Simulation summary

Task: estimate the r2SCAN meta-GGA result for a defect pair of boron on the nitrogen site and substitutional carbon on the nitrogen site (B_N–C_N) in h-BN (P6₃/mmc) (at the measured lattice, charge -1, atom: B with 3 B at 1.57 to 1.60 Å, part of the defect).
Answer: ground-state Bader charge of B 0.67 e and defect-induced change in the Bader charge on boron -1.55 e